DFT results

At the r²SCAN molecular dynamics level, the recoil ejection of H from the surface of initially bare Cu(111), then modified (added H: 18.2 per nm²) (kick along the outward normal to the H atom, which has 3 H-Cu bonds to the surface and is outermost, 0.66 nm² cell at 0 K) (remark: not checked against measurements) shows an outward kinetic energy of the emitted hydrogen atom far from the surface, estimated for a recoil of 2.491 eV of 0.07 eV and an outward kinetic energy of the emitted hydrogen atom far from the surface, estimated for a recoil of 3.674 eV of 1.25 eV. At the PBEsol ΔSCF on r²SCAN+rVV10 geometries level, a surface Hf atom (bonded to 6 O, and to N of the adsorbate; 1.8 Å below the adsorbate-free surface's top heavy atom; one of 2 alike) beside the adsorbed product of the step O-Hf(NMe2)3* + H2O → O-Hf(NMe2)2(OH)* + HNMe2 (earlier: Hf(NMe2)4 binds at O-H and loses NMe2 as HNMe2) on hydroxylated monoclinic HfO₂(1̄11) surface (2.3 terminal OH/nm², 2.3 bridging OH/nm²) (at a coverage of 0.76/nm²) (remark: its lab check passed, but had no case like this; its calibration, in a metal, may not carry over; the product may have lower forms; less sure for a transition metal in a compound) shows a Hf 4f7/2 binding energy (referenced to the vacuum level of the adsorbate-free surface, calibrated to one measured line) of 20.97 eV. At the r²SCAN+rVV10 level, N substituting for Te (N_Te) in α-GeTe [R3m, rhombohedral] shows a distance between N and its nearest neighbor Ge in the -1 charge state of 1.92 angstrom and an off-center distance of the N dopant, charge state -1 of 0.83 angstrom. According to r²SCAN+rVV10, a 5-layer stack of BN in Ab Ca Bc Ca Ab stacking (site order: bottom to top, uppercase = anion) has an interlayer spacing between layers 1 and 2 from the bottom (nearest atomic planes) of 3.277 angstrom, an interlayer spacing between layers 2 and 3 from the bottom (nearest atomic planes) of 3.261 angstrom, an interlayer spacing between layers 3 and 4 from the bottom (nearest atomic planes) of 3.261 angstrom and an interlayer spacing between layers 4 and 5 from the bottom (nearest atomic planes) of 3.277 angstrom. At the HISS level, a substitutional Cu atom (Cu_C) in cubic diamond (C) (total magnetic moment 3 μB for q = 0 and 2 μB for q = -1) shows a mass-weighted atomic displacement between the relaxed 0 and -1 charge states of 0.85 amu^½ Å and a peak atomic displacement for the 0/-1 charge-state pair of 0.09 angstrom. According to r²SCAN+rVV10, H on Se's site in As2Se3 [C2/m] (on the 4i site with 3 As neighbours at a mean 2.64 Å) has a net atomic charge of H from Bader analysis, defect charge state +1 of -0.24 e and a net atomic charge of H from Bader analysis, defect charge state -1 of -0.25 e. At the PBE0-D3(BJ)/SMD//B3LYP-D4 level, the reaction in which the F⁻ anion splits the Si–O bond of Si(OH)₃–OSn(OH)₃ (a cluster model of tin silicate) in water (3 extra explicit H2O, [etchant] = 1 M, associative alternative to the lowest pathway found) (remark: this method missed its lab check; the metal has fewer neighbors than in many solids, so may react far more easily than its film; the metal may hold too few waters; forms with a further bridge, which can be much lower, were left out) shows a Gibbs free energy barrier at 25 °C (largest rise from the reactants or any preceding minimum) of 77.1 kJ/mol. At the r2SCAN level, W on Au's site at the top of the slip by 1/6[11-2] on (111) in Au [Fm-3m] shows a Bader charge on W at the site closest to the fault plane of 1.18 e, a nearest-neighbour distance of W at the site closest to the fault plane of 2.802 angstrom, a QTAIM charge of W at a site remote from the fault of 1.18 e, a W nearest-neighbour distance far from the fault plane of 2.863 angstrom and a defect relaxation volume away from the fault, in the bulk-like region of -1.3 Å3. At the r²SCAN+rVV10 level, atomic O adsorbed on bare Co(0001) (coverage 1.19 per nm²) (remark: this method missed its lab check) shows an E_ads (negative for stable adsorption) of -5.63 eV and an E_ads (vs. ½ O₂) of -2.79 eV. At the ωB97M-V//ωB97X-D3(BJ) level, gaseous SnH3(NH2) (name: amidotrihydridotin) shows a contribution of nitrogen 2p atomic orbitals to the molecular orbital that loses an electron on vertical ionization of 82 %, a contribution of hydrogen 1s atomic orbitals to the molecular orbital that loses an electron on vertical ionization of 12 % and an rms radius of the orbital vacated by ionization without geometry relaxation of 1.5 angstrom. According to RPBE//rev-vdW-DF2, the RhCl(CO)₂* + B* → Rh(CO)₂* + BCl* step on the (111) surface of Rh has an activation energy relative to the separately adsorbed reactants of 0.19 eV. According to LC-ωPBE-D3(BJ)/SMD//B3LYP-D4, the aqueous reaction HF + GeH(GeH3)2(SiH3) → GeHF(GeH3)2 + SiH4 (undissociated molecules at 1 mol/L in pure water, no explicit solvent) (remark: checked against only a few measurements; the continuum hydrates HF too weakly) has a change in Gibbs energy on reaction at 25 °C of -21.5 kJ/mol. According to r2SCAN, cubic CoSi₂ [Fm3̄m, cubic] (fluorite-type structure, under a constant hydrostatic pressure of 4 GPa, in shear on (001) along [110], other stresses relaxed, stress and strain counted from the hydrostatic state) (remark: past the first instability in r2SCAN) has an ε_⊥ (normal to the slip plane) at shear strain γ = 14% of -1.5 %. At the transition-state theory on rev-vdW-DF2//r²SCAN+rVV10 level, the reaction MoO2Cl2 → MoOCl2* + O* at a full inhibitor layer of 3-hexyne (bound by hexyne → C6H9* + ½ H2; 3.2 per nm²) on bare Ru(0001) (1.57 nm² cell, gas at 10 Pa) (remark: not checked against measurements; from a constrained structure, not a true saddle; the inhibitors move aside, over an unknown barrier; the product can fall back, so it assumes a further step that takes 1 s; the top may be a constrained point on the way into the layer; with estimated vibrations) shows a log10 of the net rate per site in s⁻¹ at 250 °C, ignoring competing reactions of -9.6, a log10 of the net rate per site in s⁻¹ at 400 °C, ignoring competing reactions of -10.5 and a log10 of the net rate per site in s⁻¹ at 550 °C, ignoring competing reactions of -11.0. At the RPBE ΔSCF on r²SCAN+rVV10 geometries level, a surface W atom (bonded to 10 W, and to Cl of the adsorbate; level with the adsorbate-free surface's top heavy atom; one of 3 alike) beside the adsorbed product of the step SiH2Cl2 → SiH2Cl* + Cl* on bare W(110) (coverage 0.88 per nm²) (remark: its lab check passed, but had no case like this; the product may have lower forms) shows a W 4f7/2 BE (vs. E_F, one-point calibration to experiment) of 31.26 eV and an E_B(W 4f7/2) − E_B(substrate W 4f7/2) of -0.13 eV. According to HSE06, an O atom (bonded to 2 Si at 1.62 Å with an angle of 121°; 5.1 Å into the amorphous SiO2 from the interface) in a stack of SiO2 on Si0.75Ge0.25(110) strained to Si (remark: one small model of the interface) has a q_IAO(O) in the ground state of -0.93 e.